DFT results

bare m-HfO$_{2}$(001) surface, surface Hf atom (bonded to 5 O, and to O of the adsorbate; 0.9 Å below the adsorbate-free surface's top heavy atom; one of 2 alike) beside reacted EtOH (split into C2H5O (on Hf) and H (on O)), adsorption density 0.95 nm⁻² / HSE06 ΔSCF on r2SCAN+rVV10 geometries (remark: its lab check passed, but had no case like this; the surface is metastable, as it has a lower form; other products may be lower; less sure for a transition metal in a compound) / Hf 4f7/2 BE shift from the substrate signal 0.05 eV
α-cristobalite SiO2(101) with 4.9 single silanols per nm², Hf atom (in C3H10HfNO2; bonded to 2 O and N, and to 2 O of the surface) of the adsorbed product of the step O-Hf(NEtMe)2(OH)* + H2O → O-Hf(NEtMe)(OH)2* + HNEtMe (earlier: Hf(NEtMe)4 binds at O-H and loses NEtMe as HNEtMe, then H2O replaces the grafted group's NEtMe with OH, releasing HNEtMe), coverage 0.61 per nm² / HSE06 ΔSCF on r2SCAN+rVV10 geometries (remark: not checked against measurements; the product may have lower forms; less sure for a transition metal in a compound) / hafnium 4f7/2 photoemission binding-energy shift ΔE$_{b}$, referenced to Hf bound to 4 N in tetrakis(ethylmethylamino)hafnium gas 2.05 eV